First-principles data

- Al<sub>2</sub>O<sub>3</sub>(0001) (α phase, clean surface), Cl atom (in Cl5W; bonded to W; one of 3 alike) of reacted WCl6 (split into Cl5OW (with O from the slab, on Al) and Cl (on Al)), coverage 0.73 per nm²: r²SCAN on r²SCAN+rVV10 geometries (remark: other products may be lower) Q<sub>Bader</sub> of Cl (ground state) -0.46 e, initial-state Cl 2p3/2 CLS range over like atoms (max − min) 0.30 eV
- (-111)-oriented monoclinic HfO<sub>2</sub> with a hydroxylated surface holding 2.3 terminal OH, 2.3 bridged OH and 2.3 H<sub>2</sub>O per square nanometre, Cl atom (bonded to Mo; accepting 2 H bonds from O) of intact adsorbed MoO2Cl2, coverage 0.76 per nm²: r²SCAN on r²SCAN+rVV10 geometries (remark: a bond of the surface opens) Q<sub>Bader</sub> of Cl (ground state) -0.67 e, q<sub>Bader</sub>(Cl) with the core hole (hole charge included) 0.02 e, Bader electrons gained by the adsorbate upon core-hole creation (overestimates the charge transfer) 0.21
- OSiMe3- and OH-terminated amorphous SiO<sub>2</sub> (2.1 and 2.1 per nm², respectively), Cl atom (bonded to Si of the surface) of reacted BCl3 (split into CH3BCl2 (with CH3 from the slab, with no bond to the surface) and Cl (on Si)), coverage 0.69 per nm²: r²SCAN on r²SCAN+rVV10 geometries (remark: one small patch, and a learned potential made the glass; the surface is metastable, as it has a lower form; other products may be lower) Q<sub>Bader</sub> of Cl (ground state) -0.78 e, q<sub>Bader</sub>(Cl) with the core hole (hole charge included) 0.01 e, Bader electrons gained by the adsorbate upon core-hole creation (overestimates the charge transfer) 0.20